[DFT (r2SCAN)] amorphous Ga-Zn oxide (Ga:Zn = 1:5), H atom (neighbours Zn at 1.69 Å (which has 3 O), Zn at 2.02 Å (4 O); nearest O at 2.61 and 2.69 Å) at interstitial H (charge -1; as H on metal; nearest metals Zn at 1.7 Å, Zn at 2.0 Å, Zn at 2.4 Å, Zn at 2.5 Å and Zn at 2.9 Å) (remark: such values missed their lab check, which had only other elements; a learned potential made the glass; usually not the lowest form at this charge): ²H QCC (C_Q) = 0.039 MHz, EFG asymmetry parameter η = 0.12